Simulation summary

Crystal, System, Method, Remark, Specific resistance added to the clean boundary's [fΩ m²], Specific resistance [fΩ m²], Mean electron reflection probability [%], Landauer conductance per area [×10¹⁵ S/m²]
substitutional Ni on the Ru site of the Σ9(221)[1-10] symmetric tilt grain boundary in CsCl-type RuAl, 1.25 solute atoms per nm², PBEsol + Landauer transport, the same calculation in r2SCAN missed its lab check on pure metals' clean boundaries; the solute hardly binds there; the solute's site lies off the boundary plane; may not be converged, 0.11, 0.929, 56.2, 0.6044
Cu-for-Co substitution at the Σ9 (221)[1-10] STGB of fluorite-structured CoSi2, 0.79 solute atoms per nm², r2SCAN + Landauer transport, this method missed its lab check on pure metals' clean boundaries; may not be converged, 0.060, 2.04, 62.4, 0.3057